Simulation summary

| formula | case | theory | remark | ¹⁷⁷Hf A-tensor eigenvalue of smallest magnitude [MHz] | intermediate-magnitude principal value of the ¹⁷⁷Hf hyperfine tensor [MHz] | ¹⁷⁷Hf principal hyperfine coupling constant (largest in magnitude) [MHz] |
|---|---|---|---|---|---|---|
| baddeleyite-type HfO2 | copper substituting for hafnium (Cu_Hf), charge +1, spin 1, about C1 symmetry, nucleus: Hf with 7 O at 2.06 to 2.17 Å, 4.44 Å from the atom with the most spin | HSE06 | hardly checked against measurements for such a metal; a lower, rearranged state exists; the ground state is unsure; the isotropic part lacks core polarization | -11.2 | -12.2 | -12.3 |